When Ti₂VIr₃ (Pmmm) is calculated with DFT-r2SCAN, the ρλ along the worst axis is 21.4 ×10⁻¹⁶ Ω m² and the degree of spin polarization of the current is -8 %. When K2Sb2TeS3 (P1) is calculated with r2SCAN+rVV10 shifted to the HSE06 gap, the static index of refraction (electronic only) is 2.65, the electronic dielectric constant is 7.03, the RI at 589 nm is 3.22, the Δn (long-wavelength limit) is 0.672, the double refraction for 589 nm light is 1.530 and the direct absorption onset at α = 1 μm⁻¹ is 1.83 eV. We ran DFT-r2SCAN on Zr₃TaSi₂ (Fmm2) (remark: metallic, and in good metals electrons carry most of the heat) and found that its B/G ratio is 1.39, its vl is 6.23 km/s, its vt is 3.78 km/s, its mean sound velocity vm is 4.17 km/s, its Debye temp. is 471 K and its minimum phonon thermal conductivity is 1.1 W/mK. When La2MgPt3Sn4 (P-4m2) is calculated with DFT-r2SCAN, the ħω_p is 4.33 eV, the vF,rms is 6.76 ×10⁵ m/s, the figure of merit ρ0λ is 18.5 ×10⁻¹⁶ Ω m², the ħω_p,min is 3.16 eV, the maximum plasma frequency is 4.81 eV and the best-axis ρλ is 15.3 ×10⁻¹⁶ Ω m². When Na2SrU2O7 (I4/mmm) is calculated with r2SCAN+U shifted to the HSE06 gap, the no(589 nm) is 1.93 and the index of refraction along c at a wavelength of 589 nm is 1.99. We ran DFT-r2SCAN on MgZr2N (R3m) and found that its ρλ along the worst axis is 20.6 ×10⁻¹⁶ Ω m². We ran DFT-r2SCAN on LiCd₂InS₄ (Cm) and found that its DOS effective mass md* of the conduction band is 0.24 m_0, its conduction band effective density of states Nc at 300 K is 2.9e+18 cm⁻³, its CB1–CB2 separation is 1.07 eV, its effective mass of a hole (m*h) is 1.1 m_0, its hole DOS effective mass is 1.4 m_0 and its Nv at 300 K is 4.3e+19 cm⁻³. When CsRb₂AlF₆ (R3̄m) is calculated with DFT-r2SCAN, the mh* (ab plane) is 11 m_0 and the mh* (∥ c) is 46 m_0. We ran DFT-r2SCAN on LaIn₃ (P6₃/mmc) and found that its density of electronic states at εF is 0.35 per eV per atom. We ran DFT-r2SCAN on La₂MgS₃ (P3̄m1) and found that its interband part of Im ε(ω) at a photon energy of 3 eV is 2.7 and its interband part of Im ε(ω) at a photon energy of 5 eV is 5.6. When Ca2CdSb2 (Pnma) is calculated with DFT-HSE06, the theoretical minimum vertical gap between the valence and conduction bands is 0.78 eV, the theoretical Eg^SOC is 0.62 eV and the theoretical spin-orbit-corrected direct band-gap energy is 0.62 eV. We ran DFT-r2SCAN on Nb₂CoB₂ (Cmmm) and found that its ħω_p is 3.77 eV, its vF,rms is 4.50 ×10⁵ m/s, its figure of merit ρ0λ is 16.7 ×10⁻¹⁶ Ω m², its ħω_p,min is 3.31 eV, its maximum plasma frequency is 4.21 eV and its best-axis ρλ is 14.1 ×10⁻¹⁶ Ω m².